[HSEsol] Zn2Ga2S5 [P1]: average volume per atom = 20 Å³ per atom